Computed values

SnMg5Se4Te2 (P3m1) / PET-OMat-S (machine-learned potential) (remark: without LO-TO splitting) / top optical phonon: 292 cm⁻¹
GaBPAs (R3m), +2.4% biaxial strain in the (0001) plane, other dimensions held / BEEF-vdW (remark: without LO-TO splitting) / top optical phonon: 683 cm⁻¹
Ni<sub>4</sub>Fe (I4/m, No. 87) / LDA (remark: without LO-TO splitting) / top optical phonon: 279 cm⁻¹
Na<sub>3</sub>BrI<sub>2</sub> (Imm2, No. 44) / PET-OMAD-S (machine-learned potential) (remark: without LO-TO splitting) / top optical phonon: 168 cm⁻¹
Mg<sub>2</sub>Pu (Fd-3m, No. 227) / GGA-PBEsol (remark: without LO-TO splitting) / top optical phonon: 352 cm⁻¹
AlCuAg<sub>2</sub>Sc<sub>4</sub> (R-3m, No. 166) / HSE03 (remark: without LO-TO splitting) / top optical phonon: 281 cm⁻¹
Ni<sub>6</sub>NbGe<sub>6</sub> (P6/mmm, No. 191) / MACE-MPA-0 (machine-learned potential) (remark: without LO-TO splitting) / top optical phonon: 333 cm⁻¹
Pt<sub>2</sub>Co<sub>5</sub>Mn<sub>3</sub> (P3m1, No. 156) / PET-OMat-S (machine-learned potential) (remark: without LO-TO splitting) / top optical phonon: 283 cm⁻¹
UNiP2 (P4/nmm) / GGA-PBEsol (remark: without LO-TO splitting) / top optical phonon: 354 cm⁻¹
TeF6 (Im-3m), at 6 GPa / MACE-MPA-0+D3(BJ) (machine-learned potential) (remark: without LO-TO splitting) / top optical phonon: 699 cm⁻¹
TaCu3Al (Cmcm) / MACE-MPA-0 (machine-learned potential) (remark: doubtful: it relaxed to a cell whose proportions differ from the given one's by over 8%; without LO-TO splitting) / top optical phonon: 285 cm⁻¹
Ti4CrN4 (I4/m) / GGA-PBEsol (remark: without LO-TO splitting) / top optical phonon: 686 cm⁻¹
C5H4N2O2 (P21/m), at 4 GPa / rVV10 (remark: without LO-TO splitting) / top optical phonon: 3257 cm⁻¹
Pt<sub>6</sub>PdFe<sub>5</sub> (Immm, No. 71) / SevenNet-l3i5 (machine-learned potential) (remark: without LO-TO splitting) / top optical phonon: 251 cm⁻¹
NbU<sub>2</sub> (P6/mmm, No. 191) / GGA-PBEsol (remark: without LO-TO splitting) / top optical phonon: 193 cm⁻¹
SnGaLaCa (Amm2, No. 38) / PET-OMat-S (machine-learned potential) (remark: without LO-TO splitting) / top optical phonon: 168 cm⁻¹
Ag<sub>2</sub>PtTi (P2<sub>1</sub>/m, No. 11) / PET-OMat-S (machine-learned potential) (remark: without LO-TO splitting) / top optical phonon: 229 cm⁻¹
CaLa2IrO6 (R-3) / GGA-PBEsol (remark: without LO-TO splitting) / top optical phonon: 671 cm⁻¹
Fe<sub>9</sub>PdCo<sub>2</sub> (P4/mmm, No. 123) / SevenNet-0 (machine-learned potential) (remark: without LO-TO splitting) / top optical phonon: 279 cm⁻¹
Ni<sub>6</sub>TaSi (P4/mmm, No. 123) / PET-OMat-S (machine-learned potential) (remark: without LO-TO splitting) / top optical phonon: 298 cm⁻¹
AlGa<sub>3</sub>BSb<sub>5</sub> (R3m, No. 160) / GGA-PBEsol (remark: without LO-TO splitting) / top optical phonon: 536 cm⁻¹
SnAl<sub>4</sub>Co<sub>5</sub> (P4/mmm, No. 123) / r²SCAN (remark: without LO-TO splitting) / top optical phonon: 426 cm⁻¹
RaPtCl6 (R-3m) / BEEF-vdW (remark: without LO-TO splitting) / top optical phonon: 314 cm⁻¹
MgTiGa2 (P4/mmm) / PET-MAD-S 1.6 (machine-learned potential) (remark: without LO-TO splitting) / top optical phonon: 311 cm⁻¹
MgAg<sub>2</sub>GeSe<sub>2</sub>Te<sub>2</sub> (P1, No. 1) / PET-MAD-S 1.6 (machine-learned potential) (remark: without LO-TO splitting) / top optical phonon: 339 cm⁻¹
Al<sub>3</sub>MgSr (I-4m2, No. 119) / GGA-PBEsol (remark: without LO-TO splitting) / top optical phonon: 355 cm⁻¹
CuGe2As3 (Cc) / MACE-MPA-0 (machine-learned potential) (remark: without LO-TO splitting) / top optical phonon: 241 cm⁻¹
CoPd<sub>4</sub>Mg<sub>5</sub> (P4/mmm, No. 123) / MACE-MPA-0 (machine-learned potential) (remark: without LO-TO splitting) / top optical phonon: 281 cm⁻¹
TaLaN<sub>2</sub>O (P3<sub>2</sub>21, No. 154) / MACE-MPA-0 (machine-learned potential) (remark: without LO-TO splitting) / top optical phonon: 892 cm⁻¹
CuRbGe<sub>2</sub> (P4<sub>2</sub>/mmc, No. 131) / AM05 (remark: without LO-TO splitting) / top optical phonon: 424 cm⁻¹
In<sub>4</sub>Nb<sub>2</sub>Ca (I4/mmm, No. 139) / GGA-PBEsol (remark: without LO-TO splitting) / top optical phonon: 212 cm⁻¹
D024 HfPd3 (P63/mmc) / MACE-MPA-0 (machine-learned potential) (remark: without LO-TO splitting) / top optical phonon: 210 cm⁻¹